According to PBEsol + Boltzmann transport with a constant mean free path, shandite-type Rh3Pb2Se2 (r2SCAN-relaxed structure) (remark: not checked against measurements) has an orbital magnetoresistance with the field perpendicular to the current (three-axis average, field × mean free path = 100 T nm) of 1.4 %, an orbital magnetoresistance with the field perpendicular to the current (three-axis average, field × mean free path = 1000 T nm) of 39 %, an orbital contribution to the longitudinal magnetoresistance at Bλ = 100 T nm, averaged over x, y and z of 1.0 % and an orbital contribution to the longitudinal magnetoresistance at Bλ = 1000 T nm, averaged over x, y and z of 28 %.
According to PBEsol + Boltzmann transport with a constant mean free path, YNiGe3 (Cmmm) (r2SCAN structure, axes a < c < b) (remark: not checked against measurements) has an orbital magnetoresistance with the field perpendicular to the current (three-axis average, field × mean free path = 100 T nm) of 2.4 %, an orbital magnetoresistance with the field perpendicular to the current (three-axis average, field × mean free path = 1000 T nm) of 63 %, an orbital contribution to the longitudinal magnetoresistance at Bλ = 100 T nm, averaged over x, y and z of 0.95 % and an orbital contribution to the longitudinal magnetoresistance at Bλ = 1000 T nm, averaged over x, y and z of 17 %.
According to r2SCAN + Boltzmann transport with a constant mean free path, tetragonal PdO (P42/mmc) (r2SCAN structure) (remark: not checked against measurements; it has a gap, or nearly one, in some functional, so may be no metal) has an orbital magnetoresistance with the field perpendicular to the current (three-axis average, field × mean free path = 100 T nm) of 4.0 %, an orbital magnetoresistance with the field perpendicular to the current (three-axis average, field × mean free path = 1000 T nm) of 120 %, an orbital contribution to the longitudinal magnetoresistance at Bλ = 100 T nm, averaged over x, y and z of 1.5 % and an orbital contribution to the longitudinal magnetoresistance at Bλ = 1000 T nm, averaged over x, y and z of 21 %.
At the PBEsol + Boltzmann transport with a constant mean free path level, Sc3RhC4 (Immm) (r2SCAN structure, axes a < b < c) (remark: not checked against measurements; the lattice has imaginary phonons at 295 K in one or more functionals) shows an orbital magnetoresistance with the field perpendicular to the current (three-axis average, field × mean free path = 100 T nm) of 0.82 %, an orbital magnetoresistance with the field perpendicular to the current (three-axis average, field × mean free path = 1000 T nm) of 31 %, an orbital contribution to the longitudinal magnetoresistance at Bλ = 100 T nm, averaged over x, y and z of 0.24 % and an orbital contribution to the longitudinal magnetoresistance at Bλ = 1000 T nm, averaged over x, y and z of 5.2 %.
At the LAK + Boltzmann transport with a constant mean free path level, Pd5CdAs (P4/mmm) (r2SCAN-relaxed structure) (remark: not checked against measurements) shows an orbital magnetoresistance with the field perpendicular to the current (three-axis average, field × mean free path = 100 T nm) of 1.4 %, an orbital magnetoresistance with the field perpendicular to the current (three-axis average, field × mean free path = 1000 T nm) of 39 %, an orbital contribution to the longitudinal magnetoresistance at Bλ = 100 T nm, averaged over x, y and z of 0.51 % and an orbital contribution to the longitudinal magnetoresistance at Bλ = 1000 T nm, averaged over x, y and z of 11 %.
At the LAK + Boltzmann transport with a constant mean free path level, La2Ir3Ge5 (Ibam) (r2SCAN-relaxed structure, c < a < b) (remark: not checked against measurements) shows an orbital magnetoresistance with the field perpendicular to the current (three-axis average, field × mean free path = 100 T nm) of 5.5 %, an orbital magnetoresistance with the field perpendicular to the current (three-axis average, field × mean free path = 1000 T nm) of 100 %, an orbital contribution to the longitudinal magnetoresistance at Bλ = 100 T nm, averaged over x, y and z of 2.3 % and an orbital contribution to the longitudinal magnetoresistance at Bλ = 1000 T nm, averaged over x, y and z of 28 %.
At the HSE06 + Boltzmann transport with a constant mean free path level, Ni2Zn3Si (Fd-3m) (r2SCAN-relaxed structure) (remark: not checked against measurements) shows an orbital magnetoresistance with the field perpendicular to the current (three-axis average, field × mean free path = 100 T nm) of 3.5 %, an orbital magnetoresistance with the field perpendicular to the current (three-axis average, field × mean free path = 1000 T nm) of 49 %, an orbital contribution to the longitudinal magnetoresistance at Bλ = 100 T nm, averaged over x, y and z of 2.1 % and an orbital contribution to the longitudinal magnetoresistance at Bλ = 1000 T nm, averaged over x, y and z of 34 %.
According to r2SCAN with spin–orbit coupling + Boltzmann transport with a constant mean free path, Sc5Ge3 (P63/mcm) (r2SCAN structure) (remark: not checked against measurements) has an orbital magnetoresistance with the field perpendicular to the current (three-axis average, field × mean free path = 100 T nm) of 1.9 %, an orbital magnetoresistance with the field perpendicular to the current (three-axis average, field × mean free path = 1000 T nm) of 46 %, an orbital contribution to the longitudinal magnetoresistance at Bλ = 100 T nm, averaged over x, y and z of 0.72 % and an orbital contribution to the longitudinal magnetoresistance at Bλ = 1000 T nm, averaged over x, y and z of 14 %.
According to PBEsol + Boltzmann transport with a constant mean free path, LuAgSn (P-62m) (r2SCAN structure) (remark: not checked against measurements) has an orbital magnetoresistance with the field perpendicular to the current (three-axis average, field × mean free path = 100 T nm) of 1.5 %, an orbital magnetoresistance with the field perpendicular to the current (three-axis average, field × mean free path = 1000 T nm) of 60 %, an orbital contribution to the longitudinal magnetoresistance at Bλ = 100 T nm, averaged over x, y and z of 0.50 % and an orbital contribution to the longitudinal magnetoresistance at Bλ = 1000 T nm, averaged over x, y and z of 12 %.
At the PBEsol + Boltzmann transport with a constant mean free path level, L12 TaRh3 (r2SCAN-relaxed structure) (remark: not checked against measurements) shows an orbital magnetoresistance with the field perpendicular to the current (three-axis average, field × mean free path = 100 T nm) of 0.33 %, an orbital magnetoresistance with the field perpendicular to the current (three-axis average, field × mean free path = 1000 T nm) of 21 %, an orbital contribution to the longitudinal magnetoresistance at Bλ = 100 T nm, averaged over x, y and z of 0.069 % and an orbital contribution to the longitudinal magnetoresistance at Bλ = 1000 T nm, averaged over x, y and z of 1.6 %.
At the r2SCAN + Boltzmann transport with a constant mean free path level, Zr5CuSn3 (P6_3/mcm) (r2SCAN-relaxed structure) (remark: not checked against measurements) shows an orbital magnetoresistance with the field perpendicular to the current (three-axis average, field × mean free path = 100 T nm) of 3.7 %, an orbital magnetoresistance with the field perpendicular to the current (three-axis average, field × mean free path = 1000 T nm) of 62 %, an orbital contribution to the longitudinal magnetoresistance at Bλ = 100 T nm, averaged over x, y and z of 1.8 % and an orbital contribution to the longitudinal magnetoresistance at Bλ = 1000 T nm, averaged over x, y and z of 26 %.
According to r2SCAN + Boltzmann transport with a constant mean free path, C40 niobium digermanide (r2SCAN-relaxed structure) (remark: not checked against measurements) has an orbital magnetoresistance with the field perpendicular to the current (three-axis average, field × mean free path = 100 T nm) of 1.3 %, an orbital magnetoresistance with the field perpendicular to the current (three-axis average, field × mean free path = 1000 T nm) of 40 %, an orbital contribution to the longitudinal magnetoresistance at Bλ = 100 T nm, averaged over x, y and z of 0.63 % and an orbital contribution to the longitudinal magnetoresistance at Bλ = 1000 T nm, averaged over x, y and z of 19 %.
At the r2SCAN + Boltzmann transport with a constant mean free path level, Hf2CuSi4 (Cmcm) (r2SCAN-relaxed structure, c < a < b) (remark: not checked against measurements) shows an orbital magnetoresistance with the field perpendicular to the current (three-axis average, field × mean free path = 100 T nm) of 3.4 %, an orbital magnetoresistance with the field perpendicular to the current (three-axis average, field × mean free path = 1000 T nm) of 90 %, an orbital contribution to the longitudinal magnetoresistance at Bλ = 100 T nm, averaged over x, y and z of 1.5 % and an orbital contribution to the longitudinal magnetoresistance at Bλ = 1000 T nm, averaged over x, y and z of 22 %.
According to HSE06 + Boltzmann transport with a constant mean free path, beta-MgPd3 (Pm-3m) (r2SCAN structure) (remark: not checked against measurements) has an orbital magnetoresistance with the field perpendicular to the current (three-axis average, field × mean free path = 100 T nm) of 2.1 %, an orbital magnetoresistance with the field perpendicular to the current (three-axis average, field × mean free path = 1000 T nm) of 46 %, an orbital contribution to the longitudinal magnetoresistance at Bλ = 100 T nm, averaged over x, y and z of 0.56 % and an orbital contribution to the longitudinal magnetoresistance at Bλ = 1000 T nm, averaged over x, y and z of 7.3 %.
At the LAK + Boltzmann transport with a constant mean free path level, Ni2NbAl (Fm-3m) (r2SCAN-relaxed structure) (remark: not checked against measurements; the lattice has imaginary phonons at 295 K in one or more functionals) shows an orbital magnetoresistance with the field perpendicular to the current (three-axis average, field × mean free path = 100 T nm) of 0.61 %, an orbital magnetoresistance with the field perpendicular to the current (three-axis average, field × mean free path = 1000 T nm) of 35 %, an orbital contribution to the longitudinal magnetoresistance at Bλ = 100 T nm, averaged over x, y and z of 0.26 % and an orbital contribution to the longitudinal magnetoresistance at Bλ = 1000 T nm, averaged over x, y and z of 4.9 %.
At the r2SCAN with spin–orbit coupling + Boltzmann transport with a constant mean free path level, CaPd2Al3 (P6/mmm) (r2SCAN structure) (remark: not checked against measurements) shows an orbital magnetoresistance with the field perpendicular to the current (three-axis average, field × mean free path = 100 T nm) of 7.3 %, an orbital magnetoresistance with the field perpendicular to the current (three-axis average, field × mean free path = 1000 T nm) of 130 %, an orbital contribution to the longitudinal magnetoresistance at Bλ = 100 T nm, averaged over x, y and z of 3.0 % and an orbital contribution to the longitudinal magnetoresistance at Bλ = 1000 T nm, averaged over x, y and z of 36 %.
At the PBEsol + Boltzmann transport with a constant mean free path level, NbRhSi (Pnma) (r2SCAN structure, axes b < a < c) (remark: not checked against measurements) shows an orbital magnetoresistance with the field perpendicular to the current (three-axis average, field × mean free path = 100 T nm) of 2.6 %, an orbital magnetoresistance with the field perpendicular to the current (three-axis average, field × mean free path = 1000 T nm) of 87 %, an orbital contribution to the longitudinal magnetoresistance at Bλ = 100 T nm, averaged over x, y and z of 1.1 % and an orbital contribution to the longitudinal magnetoresistance at Bλ = 1000 T nm, averaged over x, y and z of 23 %.
According to PBEsol + Boltzmann transport with a constant mean free path, hexagonal tricopper phosphide (r2SCAN-relaxed structure) (remark: not checked against measurements) has an orbital magnetoresistance with the field perpendicular to the current (three-axis average, field × mean free path = 100 T nm) of 6.4 %, an orbital magnetoresistance with the field perpendicular to the current (three-axis average, field × mean free path = 1000 T nm) of 130 %, an orbital contribution to the longitudinal magnetoresistance at Bλ = 100 T nm, averaged over x, y and z of 3.3 % and an orbital contribution to the longitudinal magnetoresistance at Bλ = 1000 T nm, averaged over x, y and z of 35 %.
At the r2SCAN + Boltzmann transport with a constant mean free path level, LaPd2Al3 (P6/mmm) (r2SCAN-relaxed structure) (remark: not checked against measurements) shows an orbital magnetoresistance with the field perpendicular to the current (three-axis average, field × mean free path = 100 T nm) of 3.6 %, an orbital magnetoresistance with the field perpendicular to the current (three-axis average, field × mean free path = 1000 T nm) of 67 %, an orbital contribution to the longitudinal magnetoresistance at Bλ = 100 T nm, averaged over x, y and z of 1.4 % and an orbital contribution to the longitudinal magnetoresistance at Bλ = 1000 T nm, averaged over x, y and z of 20 %.
At the HSE06 + Boltzmann transport with a constant mean free path level, YCu4In (F-43m) (r2SCAN-relaxed structure) (remark: not checked against measurements; its Fermi surface is small, so slight doping could change this greatly) shows an orbital magnetoresistance with the field perpendicular to the current (three-axis average, field × mean free path = 100 T nm) of 8.2 %, an orbital magnetoresistance with the field perpendicular to the current (three-axis average, field × mean free path = 1000 T nm) of 430 %, an orbital contribution to the longitudinal magnetoresistance at Bλ = 100 T nm, averaged over x, y and z of 0.30 % and an orbital contribution to the longitudinal magnetoresistance at Bλ = 1000 T nm, averaged over x, y and z of 2.4 %.
At the r2SCAN with spin–orbit coupling + Boltzmann transport with a constant mean free path level, 1T-iridium ditelluride (r2SCAN-relaxed structure) (remark: not checked against measurements; without dispersion, so weakly bound layers or chains may lie too far apart) shows an orbital magnetoresistance with the field perpendicular to the current (three-axis average, field × mean free path = 100 T nm) of 0.45 %, an orbital magnetoresistance with the field perpendicular to the current (three-axis average, field × mean free path = 1000 T nm) of 21 %, an orbital contribution to the longitudinal magnetoresistance at Bλ = 100 T nm, averaged over x, y and z of 0.48 % and an orbital contribution to the longitudinal magnetoresistance at Bλ = 1000 T nm, averaged over x, y and z of 25 %.
According to r2SCAN + Boltzmann transport with a constant mean free path, HfRhGe (P-62m) (r2SCAN-relaxed structure) (remark: not checked against measurements) has an orbital magnetoresistance with the field perpendicular to the current (three-axis average, field × mean free path = 100 T nm) of 1.4 %, an orbital magnetoresistance with the field perpendicular to the current (three-axis average, field × mean free path = 1000 T nm) of 53 %, an orbital contribution to the longitudinal magnetoresistance at Bλ = 100 T nm, averaged over x, y and z of 0.68 % and an orbital contribution to the longitudinal magnetoresistance at Bλ = 1000 T nm, averaged over x, y and z of 17 %.
According to r2SCAN + Boltzmann transport with a constant mean free path, CaPdCd (Pnma) (r²SCAN meta-GGA geometry, axes labelled c, a, b from longest to shortest) (remark: not checked against measurements) has an orbital magnetoresistance with the field perpendicular to the current (three-axis average, field × mean free path = 100 T nm) of 3.3 %, an orbital magnetoresistance with the field perpendicular to the current (three-axis average, field × mean free path = 1000 T nm) of 62 %, an orbital contribution to the longitudinal magnetoresistance at Bλ = 100 T nm, averaged over x, y and z of 1.7 % and an orbital contribution to the longitudinal magnetoresistance at Bλ = 1000 T nm, averaged over x, y and z of 25 %.
According to PBEsol + Boltzmann transport with a constant mean free path, B2 OsAl (r2SCAN-relaxed structure) (remark: not checked against measurements) has an orbital magnetoresistance with the field perpendicular to the current (three-axis average, field × mean free path = 100 T nm) of 0.57 %, an orbital magnetoresistance with the field perpendicular to the current (three-axis average, field × mean free path = 1000 T nm) of 15 %, an orbital contribution to the longitudinal magnetoresistance at Bλ = 100 T nm, averaged over x, y and z of 0.12 % and an orbital contribution to the longitudinal magnetoresistance at Bλ = 1000 T nm, averaged over x, y and z of 2.8 %.
According to r2SCAN + Boltzmann transport with a constant mean free path, BaCuBi (P63/mmc) (r2SCAN structure) (remark: not checked against measurements; without dispersion, so weakly bound layers or chains may lie too far apart; its Fermi surface is small, so slight doping could change this greatly; it has a gap, or nearly one, in some functional, so may be no metal) has an orbital magnetoresistance with the field perpendicular to the current (three-axis average, field × mean free path = 100 T nm) of 6.9 %, an orbital magnetoresistance with the field perpendicular to the current (three-axis average, field × mean free path = 1000 T nm) of 330 %, an orbital contribution to the longitudinal magnetoresistance at Bλ = 100 T nm, averaged over x, y and z of 0.13 % and an orbital contribution to the longitudinal magnetoresistance at Bλ = 1000 T nm, averaged over x, y and z of 1.3 %.
According to LAK + Boltzmann transport with a constant mean free path, V3Ga2N (P4_132) (r2SCAN-relaxed structure) (remark: not checked against measurements; a lower, magnetic state may exist) has an orbital magnetoresistance with the field perpendicular to the current (three-axis average, field × mean free path = 100 T nm) of 5.3 %, an orbital magnetoresistance with the field perpendicular to the current (three-axis average, field × mean free path = 1000 T nm) of 110 %, an orbital contribution to the longitudinal magnetoresistance at Bλ = 100 T nm, averaged over x, y and z of 1.6 % and an orbital contribution to the longitudinal magnetoresistance at Bλ = 1000 T nm, averaged over x, y and z of 19 %.
At the r2SCAN + Boltzmann transport with a constant mean free path level, Pd5TlSe (P4/mmm) (r2SCAN-relaxed structure) (remark: not checked against measurements) shows an orbital magnetoresistance with the field perpendicular to the current (three-axis average, field × mean free path = 100 T nm) of 1.2 %, an orbital magnetoresistance with the field perpendicular to the current (three-axis average, field × mean free path = 1000 T nm) of 37 %, an orbital contribution to the longitudinal magnetoresistance at Bλ = 100 T nm, averaged over x, y and z of 0.71 % and an orbital contribution to the longitudinal magnetoresistance at Bλ = 1000 T nm, averaged over x, y and z of 19 %.
At the r2SCAN + Boltzmann transport with a constant mean free path level, AlTi4N3 (P6_3/mmc) (r2SCAN-relaxed structure) (remark: not checked against measurements) shows an orbital magnetoresistance with the field perpendicular to the current (three-axis average, field × mean free path = 100 T nm) of 4.9 %, an orbital magnetoresistance with the field perpendicular to the current (three-axis average, field × mean free path = 1000 T nm) of 120 %, an orbital contribution to the longitudinal magnetoresistance at Bλ = 100 T nm, averaged over x, y and z of 1.2 % and an orbital contribution to the longitudinal magnetoresistance at Bλ = 1000 T nm, averaged over x, y and z of 21 %.
At the PBEsol + Boltzmann transport with a constant mean free path level, CuAuSn (I4/mmm) (r2SCAN-relaxed structure) (remark: not checked against measurements) shows an orbital magnetoresistance with the field perpendicular to the current (three-axis average, field × mean free path = 100 T nm) of 1.9 %, an orbital magnetoresistance with the field perpendicular to the current (three-axis average, field × mean free path = 1000 T nm) of 41 %, an orbital contribution to the longitudinal magnetoresistance at Bλ = 100 T nm, averaged over x, y and z of 0.65 % and an orbital contribution to the longitudinal magnetoresistance at Bλ = 1000 T nm, averaged over x, y and z of 12 %.
At the r2SCAN + Boltzmann transport with a constant mean free path level, LaRhAs (I4_1md) (r2SCAN-relaxed structure) (remark: not checked against measurements) shows an orbital magnetoresistance with the field perpendicular to the current (three-axis average, field × mean free path = 100 T nm) of 1.4 %, an orbital magnetoresistance with the field perpendicular to the current (three-axis average, field × mean free path = 1000 T nm) of 42 %, an orbital contribution to the longitudinal magnetoresistance at Bλ = 100 T nm, averaged over x, y and z of 0.41 % and an orbital contribution to the longitudinal magnetoresistance at Bλ = 1000 T nm, averaged over x, y and z of 11 %.
At the r2SCAN + Boltzmann transport with a constant mean free path level, Nb4B3C2 (Cmcm) (r2SCAN-relaxed structure, c < a < b) (remark: not checked against measurements) shows an orbital magnetoresistance with the field perpendicular to the current (three-axis average, field × mean free path = 100 T nm) of 4.4 %, an orbital magnetoresistance with the field perpendicular to the current (three-axis average, field × mean free path = 1000 T nm) of 88 %, an orbital contribution to the longitudinal magnetoresistance at Bλ = 100 T nm, averaged over x, y and z of 2.2 % and an orbital contribution to the longitudinal magnetoresistance at Bλ = 1000 T nm, averaged over x, y and z of 22 %.
According to HSE06 + Boltzmann transport with a constant mean free path, W2NiP3 (C2/m) (relaxed using the r2SCAN functional, b the shortest axis and a the longest) (remark: not checked against measurements) has an orbital magnetoresistance with the field perpendicular to the current (three-axis average, field × mean free path = 100 T nm) of 2.4 %, an orbital magnetoresistance with the field perpendicular to the current (three-axis average, field × mean free path = 1000 T nm) of 71 %, an orbital contribution to the longitudinal magnetoresistance at Bλ = 100 T nm, averaged over x, y and z of 1.5 % and an orbital contribution to the longitudinal magnetoresistance at Bλ = 1000 T nm, averaged over x, y and z of 35 %.